Computed values

1. Zr substituting for Rh at the Σ3 (112)[1-10] symmetric tilt grain boundary in CsCl-type RhAl, one solute atom per 0.87 nm²: r2SCAN (remark: not checked against measurements) E$_{seg}$ at the most stable segregation site, relative to a substitutional site in bulk RhAl (negative if bound) -1.39 eV